{"compound": "gaseous CuCp(NMe3)", "system": "name: (cyclopentadienyl)(trimethylamine)copper", "method": "binary-encounter-Bethe (BEB) theory on Hartree-Fock orbitals with an ωB97M-V threshold", "remark": "not checked against measurements; its ionization threshold is unsure; Hartree-Fock's electronic state may differ from DFT's", "Maxwellian-averaged ionization rate coefficient at an electron temperature of 2 eV [m³/s]": 1.8e-15, "Maxwellian-averaged ionization rate coefficient at an electron temperature of 3 eV [m³/s]": 8.5e-15, "Maxwellian-averaged ionization rate coefficient at an electron temperature of 5 eV [m³/s]": 3.8e-14, "Maxwellian-averaged ionization rate coefficient at an electron temperature of 10 eV [m³/s]": 1.7e-13}
{"compound": "gaseous CHFClBr", "system": "name: bromochlorofluoromethane", "method": "binary-encounter-Bethe (BEB) theory on Hartree-Fock orbitals with an ωB97M-V threshold", "remark": "not checked against measurements", "Maxwellian-averaged ionization rate coefficient at an electron temperature of 2 eV [m³/s]": 1.6e-16, "Maxwellian-averaged ionization rate coefficient at an electron temperature of 3 eV [m³/s]": 1.5e-15, "Maxwellian-averaged ionization rate coefficient at an electron temperature of 5 eV [m³/s]": 1.1e-14, "Maxwellian-averaged ionization rate coefficient at an electron temperature of 10 eV [m³/s]": 6.2e-14}
{"compound": "gaseous InMeF", "system": "name: fluoro(methyl)indium", "method": "binary-encounter-Bethe (BEB) theory on Hartree-Fock orbitals with an ωB97M-V threshold", "remark": "not checked against measurements", "Maxwellian-averaged ionization rate coefficient at an electron temperature of 2 eV [m³/s]": 2.9e-16, "Maxwellian-averaged ionization rate coefficient at an electron temperature of 3 eV [m³/s]": 1.8e-15, "Maxwellian-averaged ionization rate coefficient at an electron temperature of 5 eV [m³/s]": 1e-14, "Maxwellian-averaged ionization rate coefficient at an electron temperature of 10 eV [m³/s]": 5e-14}
{"compound": "gaseous TaEtCl", "system": "name: chloro(ethyl)tantalum", "method": "binary-encounter-Bethe (BEB) theory on Hartree-Fock orbitals with an ωB97M-V threshold", "remark": "not checked against measurements; Hartree-Fock's electronic state may differ from DFT's; a ground state's spin is unsure", "Maxwellian-averaged ionization rate coefficient at an electron temperature of 2 eV [m³/s]": 8.6e-16, "Maxwellian-averaged ionization rate coefficient at an electron temperature of 3 eV [m³/s]": 5e-15, "Maxwellian-averaged ionization rate coefficient at an electron temperature of 5 eV [m³/s]": 2.6e-14, "Maxwellian-averaged ionization rate coefficient at an electron temperature of 10 eV [m³/s]": 1.1e-13}
{"compound": "gaseous FeBr(CO)", "system": "name: bromo(carbonyl)iron", "method": "binary-encounter-Bethe (BEB) theory on Hartree-Fock orbitals with an ωB97M-V threshold", "remark": "not checked against measurements; Hartree-Fock's electronic state may differ from DFT's", "Maxwellian-averaged ionization rate coefficient at an electron temperature of 2 eV [m³/s]": 2.8e-16, "Maxwellian-averaged ionization rate coefficient at an electron temperature of 3 eV [m³/s]": 2.2e-15, "Maxwellian-averaged ionization rate coefficient at an electron temperature of 5 eV [m³/s]": 1.4e-14, "Maxwellian-averaged ionization rate coefficient at an electron temperature of 10 eV [m³/s]": 6.7e-14}
{"compound": "gaseous VOBr3", "system": "name: tribromooxovanadium", "method": "binary-encounter-Bethe (BEB) theory on Hartree-Fock orbitals with an ωB97M-V threshold", "remark": "not checked against measurements; Hartree-Fock's electronic state may differ from DFT's", "Maxwellian-averaged ionization rate coefficient at an electron temperature of 2 eV [m³/s]": 2.7e-16, "Maxwellian-averaged ionization rate coefficient at an electron temperature of 3 eV [m³/s]": 2.6e-15, "Maxwellian-averaged ionization rate coefficient at an electron temperature of 5 eV [m³/s]": 1.9e-14, "Maxwellian-averaged ionization rate coefficient at an electron temperature of 10 eV [m³/s]": 1e-13}
{"compound": "gaseous IrCp(C2H4)2", "system": "name: (cyclopentadienyl)bis(ethylene)iridium", "method": "binary-encounter-Bethe (BEB) theory on Hartree-Fock orbitals with an ωB97M-V threshold", "remark": "not checked against measurements; Hartree-Fock's electronic state may differ from DFT's", "Maxwellian-averaged ionization rate coefficient at an electron temperature of 2 eV [m³/s]": 1.2e-15, "Maxwellian-averaged ionization rate coefficient at an electron temperature of 3 eV [m³/s]": 7.6e-15, "Maxwellian-averaged ionization rate coefficient at an electron temperature of 5 eV [m³/s]": 4.2e-14, "Maxwellian-averaged ionization rate coefficient at an electron temperature of 10 eV [m³/s]": 2e-13}
{"compound": "gaseous Mg(NH2)(OiPr)", "system": "name: amido(isopropoxo)magnesium", "method": "binary-encounter-Bethe (BEB) theory on Hartree-Fock orbitals with an ωB97M-V threshold", "remark": "not checked against measurements", "Maxwellian-averaged ionization rate coefficient at an electron temperature of 2 eV [m³/s]": 3.9e-16, "Maxwellian-averaged ionization rate coefficient at an electron temperature of 3 eV [m³/s]": 3e-15, "Maxwellian-averaged ionization rate coefficient at an electron temperature of 5 eV [m³/s]": 1.9e-14, "Maxwellian-averaged ionization rate coefficient at an electron temperature of 10 eV [m³/s]": 1e-13}
{"compound": "gaseous WHCl2", "system": "name: dichlorohydridotungsten", "method": "binary-encounter-Bethe (BEB) theory on Hartree-Fock orbitals with an ωB97M-V threshold", "remark": "not checked against measurements; Hartree-Fock's electronic state may differ from DFT's", "Maxwellian-averaged ionization rate coefficient at an electron temperature of 2 eV [m³/s]": 2.8e-16, "Maxwellian-averaged ionization rate coefficient at an electron temperature of 3 eV [m³/s]": 2.3e-15, "Maxwellian-averaged ionization rate coefficient at an electron temperature of 5 eV [m³/s]": 1.5e-14, "Maxwellian-averaged ionization rate coefficient at an electron temperature of 10 eV [m³/s]": 8.1e-14}
{"compound": "gaseous Si(CF3)Cl", "system": "name: chloro(trifluoromethyl)silicon", "method": "binary-encounter-Bethe (BEB) theory on Hartree-Fock orbitals with an ωB97M-V threshold", "remark": "not checked against measurements", "Maxwellian-averaged ionization rate coefficient at an electron temperature of 2 eV [m³/s]": 1.7e-16, "Maxwellian-averaged ionization rate coefficient at an electron temperature of 3 eV [m³/s]": 1.4e-15, "Maxwellian-averaged ionization rate coefficient at an electron temperature of 5 eV [m³/s]": 9.8e-15, "Maxwellian-averaged ionization rate coefficient at an electron temperature of 10 eV [m³/s]": 5.6e-14}
{"compound": "gaseous OBr2", "system": "name: oxygen dibromide", "method": "binary-encounter-Bethe (BEB) theory on Hartree-Fock orbitals with an ωB97M-V threshold", "remark": "not checked against measurements", "Maxwellian-averaged ionization rate coefficient at an electron temperature of 2 eV [m³/s]": 2.2e-16, "Maxwellian-averaged ionization rate coefficient at an electron temperature of 3 eV [m³/s]": 1.9e-15, "Maxwellian-averaged ionization rate coefficient at an electron temperature of 5 eV [m³/s]": 1.3e-14, "Maxwellian-averaged ionization rate coefficient at an electron temperature of 10 eV [m³/s]": 6.4e-14}
{"compound": "gaseous GaH3(py)", "system": "name: trihydrido(pyridine)gallium", "method": "binary-encounter-Bethe (BEB) theory on Hartree-Fock orbitals with an ωB97M-V threshold", "remark": "not checked against measurements", "Maxwellian-averaged ionization rate coefficient at an electron temperature of 2 eV [m³/s]": 4.6e-16, "Maxwellian-averaged ionization rate coefficient at an electron temperature of 3 eV [m³/s]": 3.5e-15, "Maxwellian-averaged ionization rate coefficient at an electron temperature of 5 eV [m³/s]": 2.2e-14, "Maxwellian-averaged ionization rate coefficient at an electron temperature of 10 eV [m³/s]": 1.1e-13}